Calculated properties

compound  symmetry  system  functional  result
Ge2NiY  Cmcm  (110) slab, spin polarization neglected  DFT-r2SCAN  electron work function 3.41 eV
Rb2Zn3S4  Ibam  -  DFT-r2SCAN  ρ 3.81 g/cc; decomposition energy ΔE_d (compound minus competing phases) -25 meV atom⁻¹; E_coh 3.13 eV atom⁻¹